We ran DD-r²SCAN on the Rh interstitial in diamond cubic silicon (ground-state configuration in each charge state) and found that its charge-state transition level (0/−) referenced to the VBM is 0.54 eV, its dε(0/-1)/dP, referenced to the VBM is 7 meV/GPa and its pressure coefficient of the energy separation from the (0/-1) level up to the CBM is -24 meV/GPa. When a Na-for-Y substitution in YAG (YAG) is calculated with DD-RSH-CAM (remark: a charge may not be stable; the host's gap may be too wide), the charge-state transition level (4+/3+) referenced to the VBM is 1.02 eV, the charge-state transition level (4+/3+) under the CBM is 7.07 eV, the charge-state transition level (3+/2+) referenced to the VBM is 1.18 eV and the charge-state transition level (3+/2+) under the CBM is 6.91 eV. When a Hg-for-Si substitution in beta-silicon nitride (spin magnetic moments of 1 and 0 μB in charge states -3 and -4, respectively) is calculated with DFT (r2SCAN) (remark: it has rearranged away from the named sites; one charge is never the lowest (negative U); an unsure charge correction; this method missed its lab check), the charge-state transition level (3−/4−) referenced to the VBM is 4.13 eV and the charge-state transition level (3−/4−) under the CBM is 0.86 eV. We ran hybrid DFT (HSE06) on Pd on Mg's site in MgO in Fm-3m (remark: less sure for a partly filled d or f shell; the host's gap may be too narrow) and found that its charge-state transition level (−/2−) referenced to the VBM is 5.87 eV and its charge-state transition level (−/2−) under the CBM is 0.67 eV. We ran dielectric-dependent range-separated hybrid r²SCAN on Br substituting for Se in free-standing monolayer InSe (remark: depends on the cell's size; such values missed their lab check) and found that its charge-state transition level (0/−) referenced to the VBM is 2.38 eV, its charge-state transition level (0/−) under the CBM is 0.80 eV and its vacuum-aligned ε(0/-1) is -4.57 eV. When a C-for-Al substitution neighboring a C-for-Al substitution in α-alumina in R3̄c (ground-state configuration in each charge state) is calculated with hybrid DFT (HSE06) (remark: not checked against measurements), the charge-state transition level (3+/2+) referenced to the VBM is 0.29 eV, the dε(+3/+2)/dP, referenced to the VBM is -15 meV/GPa and the pressure coefficient of the energy separation from the (+3/+2) level up to the CBM is 66 meV/GPa. When a P-for-B substitution in Al₇BN₈ in Cm (ordered phase of the alloy) is calculated with r²SCAN with HSE06 band edges (remark: the host's gap may be too narrow), the charge-state transition level (2+/0) referenced to the VBM is 3.44 eV, the charge-state transition level (2+/0) under the CBM is 1.64 eV, the charge-state transition level (0/2−) referenced to the VBM is 4.13 eV and the charge-state transition level (0/2−) under the CBM is 0.96 eV. When Au adatom on freestanding monolayer 1T-ZrSe₂ is calculated with dielectric-dependent range-separated hybrid r²SCAN (remark: such values missed their lab check), the charge-state transition level (+/0) referenced to the VBM is 1.21 eV, the charge-state transition level (+/0) under the CBM is 0.61 eV, the vacuum-aligned ε(+1/0) is -5.29 eV, the charge-state transition level (0/−) referenced to the VBM is 1.43 eV, the charge-state transition level (0/−) under the CBM is 0.40 eV and the vacuum-aligned ε(0/-1) is -5.07 eV. When a Mn-for-Ga substitution neighboring a Ga monovacancy in wurtzite gallium nitride in P6₃mc (spin magnetic moments of 2 and 3 μB in charge states -1 and -2, respectively) is calculated with DD-r²SCAN (remark: the spin is unsure; may be a broken-symmetry spin state), the charge-state transition level (−/2−) referenced to the VBM is 2.12 eV and the charge-state transition level (−/2−) under the CBM is 1.57 eV. When a Sr-for-Ge substitution in GeSi₃ in P4̄m2 (ordered phase of the alloy) is calculated with hybrid DFT (HSE06) (remark: this method missed its lab check), the charge-state transition level (+/0) referenced to the VBM is 0.23 eV, the charge-state transition level (+/0) under the CBM is 0.69 eV, the charge-state transition level (0/−) referenced to the VBM is 0.50 eV and the charge-state transition level (0/−) under the CBM is 0.42 eV. When Pt_Mo defect in a free-standing 2H-MoS₂ monolayer is calculated with hybrid DFT (HSE06) (remark: such values missed their lab check), the charge-state transition level (2+/+) referenced to the VBM is -0.45 eV, the charge-state transition level (2+/+) under the CBM is 2.67 eV, the vacuum-aligned ε(+2/+1) is -6.82 eV, the charge-state transition level (+/0) referenced to the VBM is 0.57 eV, the charge-state transition level (+/0) under the CBM is 1.66 eV and the vacuum-aligned ε(+1/0) is -5.81 eV. We ran hybrid DFT (HSE06) on the P interstitial in B-niobium pentoxide in C2/c (remark: a lower state may be missing; an unsure finite-size correction; the host's gap is unsure; this method missed its lab check) and found that its charge-state transition level (5+/4+) referenced to the VBM is 3.16 eV and its charge-state transition level (5+/4+) under the CBM is 1.01 eV.